When α-quartz SiO2 (space group P3221) (+2% biaxial strain in the (0001) plane) is calculated with DFT (LDA), the average ε_∞ is 2.410. In experiments on unstrained SiO2 (α-quartz, P3121), the electronic permittivity is 2.4. When ordered Hf0.5Zr0.5Ga3 (space group I4mm) is calculated with DFT-PBEsol, the volume per atom is 16.6 Å3/atom.